Computed values

gaseous AlMe2(GeH3), name: (germyl)dimethylaluminium; ωB97M-V without VV10//ωB97X-D3(BJ); permanent dipole moment: 1.63 D
gaseous Mo(NH2NH)Cl4; ωB97X-D3(BJ); total dipole moment: 4.89 D
gaseous CH3I; ωB97X-D3(BJ); total dipole moment: 1.64 D
gaseous Fe(C2H4)(CO)4; PBE0-D3(BJ); permanent dipole moment: 1.43 D; energy of the highest-lying occupied molecular orbital: -6.96 eV; calculated energy difference between the LUMO and the HOMO: 5.92 eV; E_ZPVE: 235.8 kJ/mol; standard-state entropy at 298 K: 441 J/(mol K); harmonic wavenumber of the strongest infrared band: 2121 cm⁻¹
gaseous NbCl5(PMe3); PBE0-D3(BJ); permanent dipole moment: 5.91 D; energy of the highest-lying occupied molecular orbital: -7.84 eV; calculated energy difference between the LUMO and the HOMO: 4.21 eV; E_ZPVE: 319.4 kJ/mol; standard-state entropy at 298 K: 551 J/(mol K); harmonic wavenumber of the strongest infrared band: 376 cm⁻¹
gaseous Mo(CF3)Cl5, name: pentachloro(trifluoromethyl)molybdenum; ωB97M-V without VV10//ωB97X-D3(BJ); permanent dipole moment: 0.77 D
gaseous Sn(OMe)4; PBE0-D3(BJ); permanent dipole moment: 0.05 D; energy of the highest-lying occupied molecular orbital: -7.98 eV; calculated energy difference between the LUMO and the HOMO: 6.52 eV; E_ZPVE: 436.4 kJ/mol; standard-state entropy at 298 K: 518 J/(mol K); harmonic wavenumber of the strongest infrared band: 1099 cm⁻¹
neutral He atom interacting with a neutral Bi atom in vacuum, sign convention: + for a positive Bi end, state: lowest found; scalar-relativistic r²SCAN; μ(R = 2.4 Å): -0.84 D; μ(R = 2.6 Å): -0.60 D; μ(R = 2.8 Å): -0.43 D; μ(R = 3 Å): -0.30 D; μ(R = 3.25 Å): -0.18 D
an isolated pair of neutral Be and Kr atoms, lowest electronic state found, positive if the Kr end is positive; scalar-relativistic r²SCAN; μ(R = 0.1 Å): 0.66 D; μ(R = 0.125 Å): 0.48 D; μ(R = 0.15 Å): 0.31 D; μ(R = 0.2 Å): 0.16 D; μ(R = 0.25 Å): 0.28 D; μ(R = 0.3 Å): -0.04 D
gaseous [LiBr]2; PBE0-D3(BJ); permanent dipole moment: 0.01 D; energy of the highest-lying occupied molecular orbital: -7.60 eV; calculated energy difference between the LUMO and the HOMO: 6.66 eV; E_ZPVE: 11.5 kJ/mol; standard-state entropy at 298 K: 316 J/(mol K); harmonic wavenumber of the strongest infrared band: 479 cm⁻¹
gaseous ZrCl3, name: zirconium trichloride; ωB97M-V without VV10//ωB97X-D3(BJ); permanent dipole moment: 0.01 D
gaseous Co(PF3)2, name: bis(trifluorophosphine)cobalt; ωB97M-V without VV10//ωB97X-D3(BJ); permanent dipole moment: 1.41 D